Crystal & Space group & System & Method & Remark & Result \\
\hline
LaRhIn$_2$ & Cmcm, #63 & after r2SCAN structural relaxation, unit cell with a < c < b & PBEsol + Boltzmann transport with a constant mean free path & the same calculation in r2SCAN missed its lab check & ordinary Hall effect (OHE) coefficient in a weak a-axis magnetic field at 295 K (negative for electrons) -2.27 ×10⁻¹⁰ m³/C; initial slope dρ_H/dB of the ordinary Hall resistivity for B ∥ b at 295 K (negative if electron-like) 4.61 ×10⁻¹⁰ m³/C; initial slope dρ_H/dB of the ordinary Hall resistivity at 295 K for B ∥ c (negative if electron-like) 2.50 ×10⁻¹⁰ m³/C; ordinary ⟨R$_H$⟩ (295 K, B → 0, orientation average) 1.62 ×10⁻¹⁰ m³/C \\
SrNiSi$_3$ & I4mm, #107 & r2SCAN lattice parameters and atomic positions & HSE06 + Boltzmann transport with a constant relaxation time & the same calculation in r2SCAN missed its lab check on Hall coefficients for a constant mean free path & ordinary Hall effect (OHE) coefficient in a weak a-axis magnetic field at 295 K (negative for electrons) 2.02 ×10⁻¹⁰ m³/C; initial slope dρ_H/dB of the ordinary Hall resistivity at 295 K for B ∥ c (negative if electron-like) 2.23 ×10⁻¹⁰ m³/C; ordinary ⟨R$_H$⟩ (295 K, B → 0, orientation average) 2.09 ×10⁻¹⁰ m³/C \\
ScRh$_3$Si$_7$ & R-3c, #167 & r2SCAN lattice parameters and atomic positions & r2SCAN + Boltzmann transport with a constant relaxation time & this method missed its lab check on Hall coefficients for a constant mean free path; the mean Hall coefficient's sign depends on the scattering that is assumed; so anisotropic that a polycrystal's value can lie far from the mean & ordinary Hall effect (OHE) coefficient in a weak a-axis magnetic field at 295 K (negative for electrons) 14.1 ×10⁻¹⁰ m³/C; initial slope dρ_H/dB of the ordinary Hall resistivity at 295 K for B ∥ c (negative if electron-like) 1.92 ×10⁻¹⁰ m³/C; ordinary ⟨R$_H$⟩ (295 K, B → 0, orientation average) 10.0 ×10⁻¹⁰ m³/C \\
Heusler ScNi$_2$Ga & - & - & PBEsol + Boltzmann transport with electron-phonon scattering & the same calculation in r2SCAN missed its lab check on Hall coefficients for a constant mean free path & ordinary R$_H$ at 295 K (low-field limit, negative if electron-like) 1.17 ×10⁻¹⁰ m³/C; phonon-limited μ$_H$(295 K) 6.0 cm²/(V s) \\
CaRhSn$_2$ & Cmcm, #63 & after r2SCAN structural relaxation, unit cell with a < c < b & PBEsol + Boltzmann transport with a constant mean free path & the same calculation in r2SCAN missed its lab check; a component's sign depends on the scattering that is assumed & ordinary Hall effect (OHE) coefficient in a weak a-axis magnetic field at 295 K (negative for electrons) -2.06 ×10⁻¹⁰ m³/C; initial slope dρ_H/dB of the ordinary Hall resistivity for B ∥ b at 295 K (negative if electron-like) 4.31 ×10⁻¹⁰ m³/C; initial slope dρ_H/dB of the ordinary Hall resistivity at 295 K for B ∥ c (negative if electron-like) 2.36 ×10⁻¹⁰ m³/C; ordinary ⟨R$_H$⟩ (295 K, B → 0, orientation average) 1.54 ×10⁻¹⁰ m³/C \\
Zr2Au & I4/mmm & r2SCAN structure & r2SCAN + SOC + Boltzmann transport with a constant mean free path & the same calculation in r2SCAN missed its lab check; the lattice has imaginary phonons at 295 K in one or more functionals & ordinary Hall effect (OHE) coefficient in a weak a-axis magnetic field at 295 K (negative for electrons) 5.20 ×10⁻¹⁰ m³/C; initial slope dρ_H/dB of the ordinary Hall resistivity at 295 K for B ∥ c (negative if electron-like) 1.42 ×10⁻¹⁰ m³/C; ordinary ⟨R$_H$⟩ (295 K, B → 0, orientation average) 3.94 ×10⁻¹⁰ m³/C \\
CrB-type VB & Cmcm & axes c < a < b & PBEsol + Boltzmann transport with electron-phonon scattering & the same calculation in r2SCAN missed its lab check on Hall coefficients for a constant mean free path & ordinary Hall effect (OHE) coefficient in a weak a-axis magnetic field at 295 K (negative for electrons) -6.47 ×10⁻¹⁰ m³/C; initial slope dρ_H/dB of the ordinary Hall resistivity for B ∥ b at 295 K (negative if electron-like) -1.66 ×10⁻¹⁰ m³/C; initial slope dρ_H/dB of the ordinary Hall resistivity at 295 K for B ∥ c (negative if electron-like) -8.01 ×10⁻¹⁰ m³/C; ordinary ⟨R$_H$⟩ (295 K, B → 0, orientation average) -5.38 ×10⁻¹⁰ m³/C; 295 K Hall mobility calculated from directional means (phonon scattering only) 61 cm²/(V s) \\
LuRhSn & P-62m, #189 & r2SCAN lattice parameters and atomic positions & r2SCAN + Boltzmann transport with a constant relaxation time & this method missed its lab check on Hall coefficients for a constant mean free path & ordinary Hall effect (OHE) coefficient in a weak a-axis magnetic field at 295 K (negative for electrons) 1.73 ×10⁻¹⁰ m³/C; initial slope dρ_H/dB of the ordinary Hall resistivity at 295 K for B ∥ c (negative if electron-like) 9.60 ×10⁻¹⁰ m³/C; ordinary ⟨R$_H$⟩ (295 K, B → 0, orientation average) 4.35 ×10⁻¹⁰ m³/C \\
SrZn$_2$Ge$_2$ & I4/mmm, #139 & r2SCAN lattice parameters and atomic positions & r2SCAN + Boltzmann transport with a constant relaxation time & this method missed its lab check on Hall coefficients for a constant mean free path & ordinary Hall effect (OHE) coefficient in a weak a-axis magnetic field at 295 K (negative for electrons) 9.15 ×10⁻¹⁰ m³/C; initial slope dρ_H/dB of the ordinary Hall resistivity at 295 K for B ∥ c (negative if electron-like) 1.92 ×10⁻¹⁰ m³/C; ordinary ⟨R$_H$⟩ (295 K, B → 0, orientation average) 6.74 ×10⁻¹⁰ m³/C \\
3R-Ta$_2$CS$_2$ & - & r2SCAN lattice parameters and atomic positions & r2SCAN + SOC + Boltzmann transport with a constant relaxation time & the same calculation in r2SCAN missed its lab check on Hall coefficients for a constant mean free path; without dispersion, so weakly bound layers or chains may lie too far apart; so anisotropic that a polycrystal's value can lie far from the mean; numerically unsure, as it hardly conducts in one direction & ordinary Hall effect (OHE) coefficient in a weak a-axis magnetic field at 295 K (negative for electrons) 4.51 ×10⁻¹⁰ m³/C; initial slope dρ_H/dB of the ordinary Hall resistivity at 295 K for B ∥ c (negative if electron-like) -1.87 ×10⁻¹⁰ m³/C; ordinary ⟨R$_H$⟩ (295 K, B → 0, orientation average) 2.38 ×10⁻¹⁰ m³/C \\
full-Heusler ScNi$_2$In & - & r2SCAN lattice parameters and atomic positions & r2SCAN + SOC + Boltzmann transport with a constant relaxation time & the same calculation in r2SCAN missed its lab check on Hall coefficients for a constant mean free path & ordinary R$_H$ at 295 K (low-field limit, negative if electron-like) 0.620 ×10⁻¹⁰ m³/C \\
Ta$_6$Zn$_7$ & R-3m, #166 & r2SCAN lattice parameters and atomic positions & r2SCAN + Boltzmann transport with a constant relaxation time & this method missed its lab check on Hall coefficients for a constant mean free path & ordinary Hall effect (OHE) coefficient in a weak a-axis magnetic field at 295 K (negative for electrons) 6.11 ×10⁻¹⁰ m³/C; initial slope dρ_H/dB of the ordinary Hall resistivity at 295 K for B ∥ c (negative if electron-like) -19.3 ×10⁻¹⁰ m³/C; ordinary ⟨R$_H$⟩ (295 K, B → 0, orientation average) -2.35 ×10⁻¹⁰ m³/C \\
Nb$_3$Se$_4$ & P6$_3$/m, #176 & r2SCAN lattice parameters and atomic positions & HSE06 + Boltzmann transport with a constant mean free path & the same calculation in r2SCAN missed its lab check; the mean Hall coefficient's sign depends on the scattering that is assumed; so anisotropic that a polycrystal's value can lie far from the mean; numerically unsure, as it hardly conducts in one direction & ordinary Hall effect (OHE) coefficient in a weak a-axis magnetic field at 295 K (negative for electrons) 4.83 ×10⁻¹⁰ m³/C; initial slope dρ_H/dB of the ordinary Hall resistivity at 295 K for B ∥ c (negative if electron-like) 70.3 ×10⁻¹⁰ m³/C; ordinary ⟨R$_H$⟩ (295 K, B → 0, orientation average) 26.7 ×10⁻¹⁰ m³/C \\
Ca$_2$Au$_2$Pb & P4/mbm, #127 & r2SCAN lattice parameters and atomic positions & r2SCAN + SOC + Boltzmann transport with a constant mean free path & the same calculation in r2SCAN missed its lab check; the mean Hall coefficient's sign depends on the scattering that is assumed & ordinary Hall effect (OHE) coefficient in a weak a-axis magnetic field at 295 K (negative for electrons) 0.363 ×10⁻¹⁰ m³/C; initial slope dρ_H/dB of the ordinary Hall resistivity at 295 K for B ∥ c (negative if electron-like) -0.335 ×10⁻¹⁰ m³/C; ordinary ⟨R$_H$⟩ (295 K, B → 0, orientation average) 0.130 ×10⁻¹⁰ m³/C \\
Ti$_2$P & P-62m, #189 & r2SCAN lattice parameters and atomic positions & PBEsol + Boltzmann transport with a constant mean free path & the same calculation in r2SCAN missed its lab check & ordinary Hall effect (OHE) coefficient in a weak a-axis magnetic field at 295 K (negative for electrons) -2.93 ×10⁻¹⁰ m³/C; initial slope dρ_H/dB of the ordinary Hall resistivity at 295 K for B ∥ c (negative if electron-like) -4.25 ×10⁻¹⁰ m³/C; ordinary ⟨R$_H$⟩ (295 K, B → 0, orientation average) -3.37 ×10⁻¹⁰ m³/C \\
SrGaSn & P6$_3$/mmc, #194 & r2SCAN lattice parameters and atomic positions & LAK + Boltzmann transport with a constant relaxation time & the same calculation in r2SCAN missed its lab check on Hall coefficients for a constant mean free path; so anisotropic that a polycrystal's value can lie far from the mean & ordinary Hall effect (OHE) coefficient in a weak a-axis magnetic field at 295 K (negative for electrons) -4.80 ×10⁻¹⁰ m³/C; initial slope dρ_H/dB of the ordinary Hall resistivity at 295 K for B ∥ c (negative if electron-like) 13.9 ×10⁻¹⁰ m³/C; ordinary ⟨R$_H$⟩ (295 K, B → 0, orientation average) 1.43 ×10⁻¹⁰ m³/C \\
B2 LaIn & - & r2SCAN lattice parameters and atomic positions & HSE06 + Boltzmann transport with a constant mean free path & the same calculation in r2SCAN missed its lab check; the lattice has imaginary phonons at 295 K in one or more functionals; the mean Hall coefficient's sign depends on the scattering that is assumed & ordinary R$_H$ at 295 K (low-field limit, negative if electron-like) 5.82 ×10⁻¹⁰ m³/C \\
antiperovskite Y$_3$AlC & - & r2SCAN lattice parameters and atomic positions & r2SCAN + SOC + Boltzmann transport with a constant mean free path & the same calculation in r2SCAN missed its lab check; its Fermi surface is small, so slight doping could change this greatly & ordinary R$_H$ at 295 K (low-field limit, negative if electron-like) -140 ×10⁻¹⁰ m³/C \\
YNiSi3 & Cmmm & r2SCAN structure, axes a < c < b & PBEsol + Boltzmann transport with a constant relaxation time & the same calculation in r2SCAN missed its lab check on Hall coefficients for a constant mean free path; a component's sign depends on the scattering that is assumed; so anisotropic that a polycrystal's value can lie far from the mean & ordinary Hall effect (OHE) coefficient in a weak a-axis magnetic field at 295 K (negative for electrons) 0.816 ×10⁻¹⁰ m³/C; initial slope dρ_H/dB of the ordinary Hall resistivity for B ∥ b at 295 K (negative if electron-like) 3.10 ×10⁻¹⁰ m³/C; initial slope dρ_H/dB of the ordinary Hall resistivity at 295 K for B ∥ c (negative if electron-like) 0.054 ×10⁻¹⁰ m³/C; ordinary ⟨R$_H$⟩ (295 K, B → 0, orientation average) 1.32 ×10⁻¹⁰ m³/C \\
Zr$_5$Sn$_3$C & P6$_3$/mcm, #193 & r2SCAN lattice parameters and atomic positions & PBEsol + Boltzmann transport with a constant relaxation time & the same calculation in r2SCAN missed its lab check on Hall coefficients for a constant mean free path; so anisotropic that a polycrystal's value can lie far from the mean & ordinary Hall effect (OHE) coefficient in a weak a-axis magnetic field at 295 K (negative for electrons) -3.75 ×10⁻¹⁰ m³/C; initial slope dρ_H/dB of the ordinary Hall resistivity at 295 K for B ∥ c (negative if electron-like) -10.7 ×10⁻¹⁰ m³/C; ordinary ⟨R$_H$⟩ (295 K, B → 0, orientation average) -6.08 ×10⁻¹⁰ m³/C \\
SrPtSn & Pnma & r2SCAN structure, axes b < a < c & PBEsol + Boltzmann transport with a constant mean free path & the same calculation in r2SCAN missed its lab check; the mean Hall coefficient's sign depends on the scattering that is assumed & ordinary Hall effect (OHE) coefficient in a weak a-axis magnetic field at 295 K (negative for electrons) 2.05 ×10⁻¹⁰ m³/C; initial slope dρ_H/dB of the ordinary Hall resistivity for B ∥ b at 295 K (negative if electron-like) -2.40 ×10⁻¹⁰ m³/C; initial slope dρ_H/dB of the ordinary Hall resistivity at 295 K for B ∥ c (negative if electron-like) -0.169 ×10⁻¹⁰ m³/C; ordinary ⟨R$_H$⟩ (295 K, B → 0, orientation average) -0.174 ×10⁻¹⁰ m³/C \\
beta-V$_2$H & C2/m, #12 & relaxed using the r2SCAN functional, b the shortest axis and c the longest & LAK + Boltzmann transport with a constant mean free path & the same calculation in r2SCAN missed its lab check; the lattice has imaginary phonons at 295 K in one or more functionals & ordinary ⟨R$_H$⟩ (295 K, B → 0, orientation average) 1.52 ×10⁻¹⁰ m³/C \\
TaGe2 & P6222 & r2SCAN structure & r2SCAN + SOC + Boltzmann transport with a constant relaxation time & the same calculation in r2SCAN missed its lab check on Hall coefficients for a constant mean free path & ordinary Hall effect (OHE) coefficient in a weak a-axis magnetic field at 295 K (negative for electrons) 1.34 ×10⁻¹⁰ m³/C; initial slope dρ_H/dB of the ordinary Hall resistivity at 295 K for B ∥ c (negative if electron-like) 0.217 ×10⁻¹⁰ m³/C; ordinary ⟨R$_H$⟩ (295 K, B → 0, orientation average) 0.964 ×10⁻¹⁰ m³/C \\
Ti2Ni2In & P42/mnm & r2SCAN structure & PBEsol + Boltzmann transport with a constant relaxation time & the same calculation in r2SCAN missed its lab check on Hall coefficients for a constant mean free path; so anisotropic that a polycrystal's value can lie far from the mean & ordinary Hall effect (OHE) coefficient in a weak a-axis magnetic field at 295 K (negative for electrons) 3.91 ×10⁻¹⁰ m³/C; initial slope dρ_H/dB of the ordinary Hall resistivity at 295 K for B ∥ c (negative if electron-like) 7.24 ×10⁻¹⁰ m³/C; ordinary ⟨R$_H$⟩ (295 K, B → 0, orientation average) 5.02 ×10⁻¹⁰ m³/C \\